Calculated properties

Within r2SCAN, Y$_{2}$RhAuGa$_{4}$ in Amm2 is found to have a plasma frequency of 3.93 eV, a root mean square (RMS) electron velocity on the Fermi surface of 5.44 ×10⁵ m/s, a product of resistivity and mean free path of 18.2 ×10⁻¹⁶ Ω m², a lowest plasma frequency ω$_{p}$ of 3.25 eV, a maximum Drude plasma frequency of 4.67 eV and a ρ$_{0λ}$ along the best axis of 13.0 ×10⁻¹⁶ Ω m².

BaSrAuGeSi$_{2}$ in Fmmm was studied in r2SCAN, where its plasma frequency equals 1.48 eV, its root mean square (RMS) electron velocity on the Fermi surface equals 3.41 ×10⁵ m/s, its product of resistivity and mean free path equals 84.9 ×10⁻¹⁶ Ω m², its lowest plasma frequency ω$_{p}$ equals 0.99 eV, its maximum Drude plasma frequency equals 2.07 eV and its ρ$_{0λ}$ along the best axis equals 44.1 ×10⁻¹⁶ Ω m².

Sc4InSiC2 in P-6m2 was studied in r2SCAN, where its plasma frequency equals 4.36 eV, its root mean square (RMS) electron velocity on the Fermi surface equals 6.11 ×10⁵ m/s, its product of resistivity and mean free path equals 20.7 ×10⁻¹⁶ Ω m², its lowest plasma frequency ω$_{p}$ equals 0.28 eV, its maximum Drude plasma frequency equals 5.33 eV and its ρ$_{0λ}$ along the best axis equals 13.8 ×10⁻¹⁶ Ω m².

YFeNiSi$_{2}$ in I$\bar{4}$m2 was studied in r2SCAN, where its plasma frequency equals 3.02 eV, its root mean square (RMS) electron velocity on the Fermi surface equals 3.13 ×10⁵ m/s, its product of resistivity and mean free path equals 17.3 ×10⁻¹⁶ Ω m², its lowest plasma frequency ω$_{p}$ equals 3.01 eV, its maximum Drude plasma frequency equals 3.03 eV and its ρ$_{0λ}$ along the best axis equals 16.8 ×10⁻¹⁶ Ω m².

Cu$_{3}$Ag$_{2}$Au$_{3}$ in Immm was studied in r2SCAN, where its plasma frequency equals 7.65 eV, its root mean square (RMS) electron velocity on the Fermi surface equals 11.3 ×10⁵ m/s, its product of resistivity and mean free path equals 9.93 ×10⁻¹⁶ Ω m², its lowest plasma frequency ω$_{p}$ equals 7.53 eV, its maximum Drude plasma frequency equals 7.82 eV and its ρ$_{0λ}$ along the best axis equals 9.54 ×10⁻¹⁶ Ω m².

Within r2SCAN, Y$_{6}$FeSe$_{2}$ in P$\bar{6}$2m is found to have a plasma frequency of 1.59 eV, a root mean square (RMS) electron velocity on the Fermi surface of 1.97 ×10⁵ m/s, a product of resistivity and mean free path of 46.1 ×10⁻¹⁶ Ω m², a lowest plasma frequency ω$_{p}$ of 1.13 eV, a maximum Drude plasma frequency of 2.24 eV and a ρ$_{0λ}$ along the best axis of 25.1 ×10⁻¹⁶ Ω m².

Within r2SCAN, Sc$_{2}$MgRh$_{4}$In in R$\bar{3}$m is found to have a plasma frequency of 4.31 eV, a root mean square (RMS) electron velocity on the Fermi surface of 5.83 ×10⁵ m/s, a product of resistivity and mean free path of 16.4 ×10⁻¹⁶ Ω m², a lowest plasma frequency ω$_{p}$ of 4.29 eV, a maximum Drude plasma frequency of 4.32 eV and a ρ$_{0λ}$ along the best axis of 16.3 ×10⁻¹⁶ Ω m².

Within r2SCAN, Sc$_{2}$Ni$_{12}$P$_{7}$ in P$\bar{6}$ is found to have a plasma frequency of 1.80 eV, a root mean square (RMS) electron velocity on the Fermi surface of 1.70 ×10⁵ m/s, a product of resistivity and mean free path of 28.8 ×10⁻¹⁶ Ω m², a lowest plasma frequency ω$_{p}$ of 1.13 eV, a maximum Drude plasma frequency of 2.67 eV and a ρ$_{0λ}$ along the best axis of 14.2 ×10⁻¹⁶ Ω m².